Computed values

| crystal | symmetry | system | theory | calculated band gap [eV] | observed |
|---|---|---|---|---|---|
| germanium disulfide-II | - | - | r²SCANh | 3.59 | GeS2 (amorphous): optical gap 3.2 eV (298 K, approximate) |
| Hf-Ni-Cu compound Hf2Ni3Cu4 | C2/m | (001)-oriented surface, 6.0 Å thin film | SG4 | 0.00 | - |
| calcium tungstate | P2/c | - | HSE06 hybrid DFT | 4.86 | - |
| Zr2TiGeO8 | Imm2 | (100) surface, 9.9 Å film | HISS | 3.97 | - |